Computed values

When a tin interstitial (Sn_{i}) in cubic antiperovskite Ca3SnO is calculated with r2SCAN with HSE06 band edges (remark: further charges may be stable), the no. of unpaired electrons for defect charge 0 is 0.00, the no. of unpaired electrons for defect charge -1 is 1 and the no. of unpaired electrons for defect charge -2 is 0.00.

We ran HSE06 on the (0001) surface of WMo3Se4S4 [P3m1] (ending in S over W, S and Se, from the bulk band edges) and found that its ionization potential (IP) is 5.5 eV.

We ran HSE06 on HfZrS6 (001) [Pm, no. 6] (terminated by 2 S, with Hf beneath, from the bulk band edges) and found that its electron affinity (EA) is 4.8 eV.

When a cobalt-on-aluminum substitution (CoAl) in sillimanite (Al2SiO5) (site 4a at 0 0 0) is calculated with r2SCAN with HSE06 band edges, the zero-phonon line for electron capture in charge state +1 is 5.83 eV, the d_FC (electron capture, initial charge state +1) is 0.83 eV, the mean phonon energy of the q → q − 1 electron-capture transition with q = +1 is 96 meV, the Huang–Rhys factor S (lower bound, electron capture, q = +1) is 8.6, the classical energy barrier to non-radiative electron capture by the defect in charge state +1 is 7.51 eV and the PL peak position for radiative electron capture by the +1 charge state is 5.00 eV.

When a gallium antisite on the germanium site (GaGe) in Na2Ga2GeO6 [C2/m, no. 12] (in the growth that favours it most) is calculated with r2SCAN with HSE06 band edges (remark: further charges may be stable), the E_form (E_F at midgap) is 0.51 eV.

When Sr7In3O2 (110) [Cmmm, no. 65] (terminated by a half-occupied layer of Sr, with SrO, Sr and In beneath) is calculated with r2SCAN, the mean of the two principal surface stresses (tension positive) is 0.8 N/m.

We ran r2SCAN with HSE06 band edges on a magnesium-on-yttrium substitution (MgY) in delafossite YCuO2 [R-3m, no. 166] (in the growth that favours it most) (remark: further charges may be stable) and found that its energy of formation for net charge 0 with the electron chemical potential at the VBM is 1.44 eV and its energy of formation for net charge -1 with the electron chemical potential at the VBM is 2.11 eV.

We ran DD-RSH-CAM on a nitrogen-on-oxygen substitution (NO) in Sr2ZnPdO5 [Cmc21, no. 36] (site 4a at 0 0.27 0.03) and found that its charge-state transition level (0/−) referenced to the VBM is 2.31 eV and its charge-state transition level (0/−) under the CBM is 0.63 eV.